Si(111) terminated with one H per outermost Si atom, etch step (*Si)GeBr3 + Br(g) → *Si• + GeBr4(g) (Br• breaking the last Ge-Si back bond, from the Ge side), 1.15 nm² cell / r2SCAN+rVV10 (remark: the saddle covers only a later part of the step) / r(Ge-Br) at the TS, bond formed 2.35 Å / interatomic Ge-Si distance in the activated complex (bond cleaved by the reaction) 2.85 Å / minimum possible magnitude of the TS imaginary frequency 163 cm-1